- S3 Sr1 (100) in Aea2, no. 41, 6.7 Å film: HSE06 hybrid DFT γ_surf 0.26 J m-2
- cubic BaSnO3 in Pm-3m, Si substituting for Sn, 1 in 8: DSH computed maximum bandgap in the neighbourhood of the Fermi energy 3.484 eV, computed E_LUMO − E_HOMO 3.484 eV; vs expt.: undoped BaSnO3 (perovskite, Pm-3m): band gap 3.0 eV (approximate)
- Fe6 Ge1 Si1 in P4/mmm, no. 123: DFT (PBEsol) mean density of states in a window of roughly ±0.4 eV centred on E_F 0.945 states/eV per atom, spin polarization P close to the Fermi level -50.40 %, largest local magnetic moment (spin contribution) 2.129 μB
- InSeO3F in P21/m, As substituting for O (2-fold site), 1 in 12: r2SCAN+D3(BJ)-ATM substitution energy E_sub 4.73 eV
- Be1 Te2 Zn1 in I4̄2d, no. 122: vdW-DF-cx computed smallest valence-to-conduction band gap at the same k-point 2.083 eV
- In1 Ni3 Se2 Sn1 in R3̄m, no. 166, neutral Sn_In, 28-atom cell: DFT (PBEsol) mean density of states in a window of roughly ±0.4 eV centred on E_F 0.545 states/eV per atom
- P1 Sn1 Te2 Y4 in P2/m, no. 10: r2SCAN meta-GGA a 7.418 Å, cell parameter along the b axis 4.266 Å, length of lattice vector c 7.517 Å
- Ca2 Ir1 Pt1 Sn4 in Amm2, no. 38: r2SCAN+SOC (remark: doubtful: it includes the strain energy of another functional's geometry) E_f -0.69 eV per atom
- Ga6 S2 Se1 Te3 in Cm, no. 8: HLE16 hole effective mass (harmonic mean over directions) 0.547 m_e
- Cr1 I3 in P3̄1m, no. 162, neutral Vac_I, 24-atom cell, Cr-rich: rVV10 ΔE_f 1.14 eV
- C2 Pb1 Si1 in Amm2, no. 38: DFT (PBEsol) volume per atom 15.3 Å3/atom
- Al1 Ca2 Sr1 (110) in P4mm, no. 99, 5.4 Å film: DFT (PBEsol) γ_surf 0.55 J m-2
- Cu1 K2 Nb1 Se4 (010) in Fddd, no. 70, 13.4 Å film: HSE06 hybrid DFT ionization energy 5.19 eV
- CdZn2Se2Te in P3m1: SCAN+rVV10 hole effective mass (harmonic mean over directions) 0.223 m_e
- V3W3Cr2 in Immm, (010) surface, 6.4 Å film: HSE06 hybrid DFT computed bandgap 0.00 eV
- Hg2 S5 Se1 Zn4 in P3m1, no. 156, In_Hg (site 1 of 2), 1 in 6: HSE06 hybrid DFT (remark: doubtful: the k-mesh, or the interpolation on it, may be too coarse) computed maximum bandgap in the neighbourhood of the Fermi energy 1.038 eV
- Ag1 Ba2 In4 Pd3 in C222, no. 21, neutral Vac_Ba, 30-atom cell: AM05 mean density of states in a window of roughly ±0.4 eV centred on E_F 0.559 states/eV per atom
- Co4NiAg3 in Pmm2: r2SCAN meta-GGA a 2.625 Å, cell parameter along the b axis 8.406 Å, length of lattice vector c 4.906 Å
- V12Al3Sn in Pmmm, neutral V vacancy (site 1 of 5), 32-atom cell: r2SCAN+SOC mean density of states in a window of roughly ±0.4 eV centred on E_F 1.161 states/eV per atom
- Nb1 Ta1 W6 (010) in Imm2, no. 44, 6.7 Å film: r2SCAN+SOC mean density of states in a window of roughly ±0.2 eV centred on E_F 0.867 states/eV per atom
- Mg1 S3 Zn2 in Cm, no. 8, Cd_Zn, 1 in 10: HSE06 hybrid DFT (remark: doubtful: it includes the strain energy of another functional's geometry) substitution energy E_sub 0.45 eV
- Co2 Fe1 Si2 in Pmma, no. 51: optB86b-vdW net spin moment 0.43 μ_B/atom
- Al3 Zn4 (0001) in P6₃/m, no. 176, 4.6 Å film: HSE06 hybrid DFT (remark: doubtful) mean density of states in a window of roughly ±0.2 eV centred on E_F 0.375 states/eV per atom
- Al1 Ga2 In1 P4 in I4̄, no. 82, neutral In_Ga (site 1 of 2), 40-atom cell: r2SCAN meta-GGA average displacement of first-nearest-neighbor atoms away from the defect site 0.145 Å, largest host-atom relaxation distance 0.146 Å